First-principles data

bare Cu(111) versus amorphous SiO2 with 4.1 OH per nm², initial uptake of methoxo(methyl)bis(methylcyclopentadienyl)hafnium after the inhibitor bis(dimethylamino)dimethylsilane (100 Pa; a full layer wherever it stays), precursor at 10 Pa by transition-state theory on rev-vdW-DF2//r2SCAN+rVV10 (no better than guessing on published processes) (remark: this method missed its lab check on sticking probabilities; first steps on ideal surfaces, not a film's selectivity; one patch of a glass that a learned potential made; the limits are for a further step that takes 1 s or no time; the reference surface relaxed to a lower form; the slab has a lower form; this approach missed its lab check on selectivity; uptake on Cu(111) may be too high; uptake on SiO2 may be too high) → lower bound on log10(r_uptake on Cu(111) / r_uptake on SiO₂) at 150 °C 2.9, lower bound on log10(r_uptake on Cu(111) / r_uptake on SiO₂) at 250 °C 2.1, upper bound of log_10(r_Cu(111)/r_SiO₂), r = uptake rate, at 150 °C 11.2, upper bound of log_10(r_Cu(111)/r_SiO₂), r = uptake rate, at 250 °C 8.8